Crystal  Symmetry  System  Functional  Result
TlK2TeS  P2_1/m, monoclinic  -  r²SCAN+rVV10  band centre from the Fermi level (filled shells, Te 5s) -11.04 eV; electrons per atom (filled shells, Te 5p) 4.5; band centre from the Fermi level (filled shells, Te 5p) -2.30 eV; electrons per atom (filled shells, S 3p) 5.1; band centre from the Fermi level (filled shells, S 3p) -2.02 eV
Ta4AgTe8  R-3m, rhombohedral  -  r²SCAN+rVV10  electrons per atom (filled shells, Te 5p) 4.2; band centre from the Fermi level (filled shells, Te 5p) -3.54 eV
LuGa2  Imma  -  DFT (r2SCAN)  elastic constant (C44) 68.8 GPa; elastic constant (C55) 56.8 GPa; elastic constant (C66) 76.2 GPa
Cs2SnSb  Pmc21  121Sb Mössbauer spectrum  r²SCAN+rVV10  mean isomer shift against InSb 0.14 mm/s
CrGa2Cl8  C2/m, monoclinic  -  r²SCAN+U+rVV10  energy above hull 0.0 meV/atom; density 2.75 g/cm³
C14H18F2N6O6  P-1, triclinic  -  r²SCAN+rVV10  shear modulus 7.9 GPa; Young's modulus 20.8 GPa; Poisson ratio 0.31; density 1.67 g/cm³; hydrostatic bulk modulus 14.5 GPa; universal anisotropy index 11
YbGeTeO6  P312, trigonal  -  DFT (r2SCAN)  magnetic moment 0.00 μB per atom
YOF  Fddd  -  DFT (r2SCAN)  field gradient Vzz (F) 3.08 ×10²¹ V/m²; field gradient's asymmetry (F) 0.44
Al4Sr9Ba3O16F4  P422, tetragonal  -  DFT (r2SCAN)  energy above hull 0.0 meV/atom; cohesive energy 5.74 eV/atom; density 5.16 g/cm³
InAg2BaGe  Imm2, orthorhombic  -  DFT (r2SCAN)  formation energy -0.38 eV per atom
Pu3MgRb4O12  Im-3m, cubic  -  DFT (r2SCAN)  energy above hull 56 meV/atom; cohesive energy 4.96 eV/atom; density 7.04 g/cm³; formation energy with spin-orbit coupling -2.610 eV/atom
ZrSnCl6  P-31c  -  hybrid DFT (HSE06)  calculated least direct gap 3.60 eV; calculated band gap with spin-orbit coupling 3.54 eV; calculated least direct gap with spin-orbit coupling 3.57 eV
SnCoFeV  F-43m, cubic  -  r²SCAN+SOC  spin magnetisation 0.45 T
PaCrTl2Se4  P2/m, monoclinic  -  r²SCAN+rVV10  nearest neighbours (Cr–Se) 2.68 Å; nearest neighbours (Pa–Se) 2.82 Å; nearest neighbours (Tl–Se) 3.21 Å
VMgAgO4  I-4, tetragonal  -  DFT (r2SCAN)  electron mass (in the ab plane) 3.3 m_e; electron mass (along c) 2.1 m_e
AgRb2BrF8  Immm, orthorhombic  -  DFT (r2SCAN)  energy above hull 2 meV/atom; cohesive energy 2.89 eV/atom; density 4.25 g/cm³